Computed values

1. Fe4Ni3Pt (space group C2/m): EAM (force field) Hill shear modulus 49.97 GPa, VRH Young's modulus 135.6 GPa
2. BrClCs2 (space group R-3m): PET-OMat-S+D3(BJ) (machine-learned potential) atomic volume 45.2 Å³ per atom
3. GaSb3Se4Te2, 2D sheet, +0.5% in-plane biaxial strain: GGA-PBEsol (remark: doubtful: the k-points may have missed a band edge, or a crossing of bands) theoretical energy gap 0.42 eV
4. InTlBi2 (space group P3m1), at 1.5 GPa: GGA-PBEsol atomic volume 37.5 Å³ per atom
5. Cd4MgSe5 (space group I-4m2): GGA-PBEsol lattice parameter a 4.294 Å, unit-cell parameter c 30.16 Å, mass density 5.189 g/cm³, average distance from each atom to its closest neighbor 2.617 Å
6. Pd3AlPb2Br2 (space group Imm2): rev-vdW-DF2 heat of formation -0.35 eV per atom
7. AlN3ScY (space group Imm2): SevenNet-0 (machine-learned potential) atomic volume 11.8 Å³ per atom
8. Gd3LaO6 (space group P3m1): r2SCAN+rVV10 magnetic moment per atom 2.10 μ_B/atom